Task: estimate the LDA result for a neutral vacant Mo site in ordered W$_{0.75}$Mo$_{0.25}$C [#187] (32-atom cell, from the pure elements) (remark: doubtful: it includes the strain energy of another functional's geometry).
Answer: formation energy 6.58 eV

Q: What does PBEsol give for a neutral vacant O site in La$_9$In$_3$O$_2$ [#164] (28-atom cell, from the pure elements)?
A: The formation energy is 6.08 eV.

Q: What does PBEsol give for a neutral vacant Pt site in PtPd$_3$Ga$_4$ [#146] (32-atom cell, from the pure elements)?
A: The formation energy is 1.82 eV.

Q: What does PET-OMat-S+D3(BJ) (machine-learned potential) give for a neutral native Zn interstitial in ZnSbI [#63] (30-atom cell, from the pure elements)?
A: The formation energy is 1.43 eV.

Q: What does PET-OMAD-S (machine-learned potential) give for a neutral vacant Al site in Cu$_7$Al [#225] (32-atom cell, Al-rich)?
A: The formation energy is 1.93 eV.

Q: What does r2SCAN give for a neutral vacant Si site in BaNi$_2$Si [#194] (32-atom cell, from the pure elements)?
A: The formation energy is 3.60 eV.

Task: estimate the r2SCAN result for a neutral Pt vacancy in RhPt2 [I4/mmm] (27-atom cell, Pt-rich).
Answer: formation energy 0.94 eV

Task: estimate the r2SCAN+SOC result for a neutral vacant Nb site (14-fold site) in Nb$_3$Ru$_4$Ga [#166] (32-atom cell, from the pure elements).
Answer: formation energy 1.12 eV

Task: estimate the HSE06 result for a neutral vacant Ni site in Rh$_3$NiB$_2$ [#12] (36-atom cell, from the pure elements) (remark: doubtful: it includes the strain energy of another functional's geometry).
Answer: formation energy 0.84 eV

Q: What does PBEsol+D3(BJ) give for a neutral Al-on-Si antisite in Mg3Al2Si3O12 [Ia-3d] (80-atom cell, from the pure elements) (remark: doubtful: it includes the strain energy of another functional's geometry)?
A: The formation energy is 2.70 eV.

Q: What does r2SCAN+rVV10+SOC give for a neutral vacant Sb site (4-fold site) in Ca$_2$Pd$_4$InSb$_3$ [#115] (30-atom cell, from the pure elements) (remark: doubtful: it includes the strain energy of another functional's geometry)?
A: The formation energy is 2.16 eV.

Q: What does PET-OMat-S (machine-learned potential) give for a neutral Zn antisite on the Rh site (4-fold site) in La$_2$Rh$_3$ZnGe$_4$ [#115] (30-atom cell, from the pure elements)?
A: The formation energy is 0.18 eV.

Task: estimate the r2SCAN result for a neutral vacant Ru site in Ta$_2$RuNiSi$_2$ [#160] (24-atom cell, from the pure elements).
Answer: formation energy 2.72 eV

Q: What does PET-OMat-S (machine-learned potential) give for a neutral vacant Pt site (next to 7 Ag and 5 Pt) in Pt$_7$Ag$_5$ [#10] (24-atom cell, Pt-rich)?
A: The formation energy is 0.86 eV.

Q: What does LDA give for a neutral Ru-on-Al antisite (11-fold site) in TiRuAl5 [P4/mmm] (28-atom cell, from the pure elements) (remark: doubtful: it includes the strain energy of another functional's geometry)?
A: The formation energy is 0.81 eV.

Task: estimate the rMS-RPBEl result for a neutral In-on-P antisite (next to 1 Ga and 3 In) in In7GaP4As4 [Pmm2] (32-atom cell, from the pure elements) (remark: doubtful: it includes the strain energy of another functional's geometry).
Answer: formation energy 2.22 eV